Computed values

Ba2LaAu (space group P4/mmm, no. 123)
functional: PET-MAD-S 1.6 (machine-learned potential)
ΔHf: -0.30 eV/atom

Sn6AsP5 (space group Cm, no. 8)
functional: r²SCAN+rVV10
hole conductivity effective mass (directional harmonic mean): 0.224 m_e
largest normal-mode wavenumber at the simulation cell's Brillouin-zone center: 317.4 cm^-1
energy of mixing ΔE_mix (reference states: SnP and SnAs, both in space group C2/m): 1.62 meV atom⁻¹

La2SnN (space group R-3m, no. 166), using the Y2SnN cell parameters
functional: r²SCAN+D3(BJ)
theoretical bandgap energy: 0.00 eV

Ti2NbV2Fe (space group C2/m, no. 12)
functional: PET-OMat-S (machine-learned potential)
remark: without LO-TO splitting
ω_max(Γ): 377 cm^-1